When the gas-phase reaction BF3 + H2S → BF2(SH) + HF is calculated with ωB97M(2)//PBE0-D3(BJ) (remark: not checked against measurements), the reaction enthalpy at 298 K is 78.9 kJ/mol.
When the gas-phase reaction MoI3 + SiH4 → MoHI2 + SiH3I is calculated with CCSD(T)//PBE0-D3(BJ) (remark: not checked against measurements), the reaction enthalpy at 298 K is 96.5 kJ/mol.
We ran PBE0-D3(BJ)//ωB97X-D3(BJ) on the gas-phase reaction Hf(CH3O)3Cp + Si(OH)2(OSiH3)2 → Hf(OSi(OH)(OSiH3)2)(CH3O)2Cp + CH3OH (second reactant: a molecular model of a geminal silanol; surface modeled: silica) (remark: not checked against measurements) and found that its enthalpy of reaction at 298 K is -36.6 kJ/mol.
We ran PBE0-D3(BJ) on the gas-phase reaction AlCpCl2 → AlCl2 + Cp (remark: not checked against measurements) and found that its reaction enthalpy at 298 K is 331.5 kJ/mol and its ΔrS at 298 K, 1 bar is 182 J/(mol K).